Simulation summary

Calculations on a Sb-for-Se substitution (site 2 of 3) in a sheet of CuNb<sub>2</sub>Se<sub>6</sub> (sublattice concentration 1/18) with BLYP yield a density of electronic states g(E) within roughly 0.4 eV on either side of the Fermi level of 0.425 states/eV per atom.
Calculations on Hf<sub>4</sub>NbC<sub>5</sub> in C2/m, No. 12 with r²SCAN yield a density of electronic states g(E) within roughly 0.4 eV on either side of the Fermi level of 0.194 states/eV per atom.
With r2SCAN+rVV10, we obtain for a neutral O vacancy (site 2 of 3) in LiBa5Nb4O15 in R-3m (25-atom cell) a density of electronic states g(E) within roughly 0.4 eV on either side of the Fermi level of 0.205 states/eV per atom.
Calculations on Au substituting for Cu (site 4 of 4) in RhPt4Cu7 in P-3m1 (14.3% Au) with HSEsol yield a density of electronic states g(E) within roughly 0.4 eV on either side of the Fermi level of 0.398 states/eV per atom.
Calculations on C substituting for N in V3Ga2N in P4132 (12.5% C) with HSE06 yield a density of electronic states g(E) within roughly 0.4 eV on either side of the Fermi level of 0.381 states/eV per atom.
With GGA-PBEsol, we obtain for a Cl-for-O substitution (next to 2 Ru) in K2NiF4-type Sr<sub>2</sub>RuO<sub>4</sub> (25% Cl-doped) a density of electronic states g(E) within roughly 0.4 eV on either side of the Fermi level of 0.599 states/eV per atom.
With GGA-PBEsol, we obtain for IrPtNi4Al6 in P1 a density of electronic states g(E) within roughly 0.4 eV on either side of the Fermi level of 0.387 states/eV per atom.
Calculations on WC-type MoN with r2SCAN+SOC yield a density of electronic states g(E) within roughly 0.4 eV on either side of the Fermi level of 0.550 states/eV per atom.
With r2SCAN+D3(BJ), we obtain for the (100) surface of orthorhombic CaVO3 in Pnma (5.3 Å film) a density of electronic states g(E) within roughly 0.4 eV on either side of the Fermi level of 0.398 states/eV per atom.
Calculations on Pb substituting for Si in Sr5Ge2Si in I4/mcm (1 in 4) with GGA-PBEsol (remark: doubtful: it relaxed to a cell whose proportions differ from the given one's by over 8%) yield a density of electronic states g(E) within roughly 0.4 eV on either side of the Fermi level of 0.506 states/eV per atom.
With r²SCAN, we obtain for neutral interstitial O in Ti<sub>6</sub>Bi<sub>2</sub>N in P-3m1, No. 164 (27-atom simulation cell) a density of electronic states g(E) within roughly 0.4 eV on either side of the Fermi level of 0.953 states/eV per atom.
With MS-B86bl, we obtain for a Co-for-Ni substitution in U<sub>2</sub>Ni<sub>2</sub>Sn in P4/mbm, No. 127 (12.5% Co-doped) a density of electronic states g(E) within roughly 0.4 eV on either side of the Fermi level of 1.778 states/eV per atom, a spin polarisation in the vicinity of the Fermi level of 30.39 %, a total spin magnetic moment of the cell of 5.856 Bohr magnetons and a highest spin moment of any atom of 0.729 Bohr magnetons.
With rMS-RPBEl, we obtain for a neutral W-on-Mo antisite (next to 2 Ta and 6 W) in TaW5Mo6 in Immm (24-atom cell) a density of electronic states g(E) within roughly 0.4 eV on either side of the Fermi level of 0.472 states/eV per atom.
Calculations on A15 Cr3Rh in Pm-3n with HSE06 yield a density of electronic states g(E) within roughly 0.4 eV on either side of the Fermi level of 0.941 states/eV per atom.
Calculations on CaMg<sub>4</sub>Pd<sub>2</sub> in P4<sub>2</sub>/mnm, No. 136 with LDA yield a density of electronic states g(E) within roughly 0.4 eV on either side of the Fermi level of 0.431 states/eV per atom.
Calculations on In<sub>4</sub>SSe<sub>2</sub>Te<sub>3</sub> in Cm, No. 8 with LDA yield a density of electronic states g(E) within roughly 0.4 eV on either side of the Fermi level of 0.208 states/eV per atom.
Calculations on Ru<sub>2</sub>CoNi in P-6m2, No. 187 with GGA-PBEsol yield a density of electronic states g(E) within roughly 0.4 eV on either side of the Fermi level of 1.240 states/eV per atom, a spin polarisation in the vicinity of the Fermi level of 6.73 % and a highest spin moment of any atom of 0.957 Bohr magnetons.
Calculations on a neutral N vacancy in Hf4TiCN4 in I4/m (30-atom cell) with HSE06 yield a density of electronic states g(E) within roughly 0.4 eV on either side of the Fermi level of 0.279 states/eV per atom.
With HSE06, we obtain for a neutral Nb self-interstitial in Nb<sub>5</sub>Ga<sub>2</sub>Sb in I4/mcm, No. 140 (32-atom simulation cell) a density of electronic states g(E) within roughly 0.4 eV on either side of the Fermi level of 0.349 states/eV per atom.
With LDA, we obtain for a neutral Ni monovacancy (site 2 of 3) in La<sub>2</sub>Ni<sub>3</sub>P<sub>4</sub> in P-4m2, No. 115 (36-atom simulation cell) a density of electronic states g(E) within roughly 0.4 eV on either side of the Fermi level of 0.411 states/eV per atom.
With rMS-RPBEl, we obtain for a Pd-for-Mo substitution in AlB2-type MoB<sub>2</sub> (12.5% Pd-doped) a density of electronic states g(E) within roughly 0.4 eV on either side of the Fermi level of 0.411 states/eV per atom.
With GGA-PBEsol, we obtain for a neutral Cu vacancy (next to 9 Cu and 3 Rh) in RhCu5 in R32 (24-atom cell) a density of electronic states g(E) within roughly 0.4 eV on either side of the Fermi level of 0.580 states/eV per atom.
Calculations on La<sub>2</sub>Pt<sub>2</sub>SbP in P3m1, No. 156 with r²SCAN yield a density of electronic states g(E) within roughly 0.4 eV on either side of the Fermi level of 0.367 states/eV per atom.
Calculations on neutral interstitial H in Pt<sub>4</sub>SSe<sub>7</sub> in P3m1, No. 156 (36-atom simulation cell) with BEEF-vdW yield a density of electronic states g(E) within roughly 0.4 eV on either side of the Fermi level of 0.219 states/eV per atom.
Calculations on a P-for-Te substitution (next to 3 Ag and 3 Sb) in Ag<sub>4</sub>GeSb<sub>3</sub>Te<sub>8</sub> in R-3m, No. 166 (sublattice concentration 1/16) with GGA-PBEsol yield a density of electronic states g(E) within roughly 0.4 eV on either side of the Fermi level of 0.333 states/eV per atom.
Calculations on a neutral V vacancy in VMo5Ge2 in P-4m2 (32-atom cell) with LDA yield a density of electronic states g(E) within roughly 0.4 eV on either side of the Fermi level of 0.551 states/eV per atom.
Calculations on a neutral Pd monovacancy (site 4 of 4) in Zr<sub>2</sub>Pd<sub>9</sub>Cu in P4/mmm, No. 123 (24-atom simulation cell) with HSE06 yield a density of electronic states g(E) within roughly 0.4 eV on either side of the Fermi level of 0.348 states/eV per atom.
With HSE06, we obtain for V substituting for Nb (site 1 of 2) in Nb5MoSn2 in P-4m2 (5% V) a density of electronic states g(E) within roughly 0.4 eV on either side of the Fermi level of 0.762 states/eV per atom.
With GGA-PBEsol, we obtain for ZrNiAl in P-62m, No. 189 a density of electronic states g(E) within roughly 0.4 eV on either side of the Fermi level of 0.578 states/eV per atom.
Calculations on Ti<sub>2</sub>V<sub>2</sub>GeSi in P4mm, No. 99 with vdW-DF3-opt2 yield a density of electronic states g(E) within roughly 0.4 eV on either side of the Fermi level of 0.600 states/eV per atom.
Calculations on ZrNi2Al5 in C2/m with r²SCAN yield a density of electronic states g(E) within roughly 0.4 eV on either side of the Fermi level of 0.287 states/eV per atom.
Calculations on Ti<sub>3</sub>S<sub>4</sub>Te<sub>2</sub> in C2/m, No. 12 with rVV10 yield a density of electronic states g(E) within roughly 0.4 eV on either side of the Fermi level of 0.429 states/eV per atom, a Hill shear modulus of 18.72 GPa, a Hill Young's modulus E<sub>H</sub> of 46.44 GPa and a ν (Hill average) of 0.241.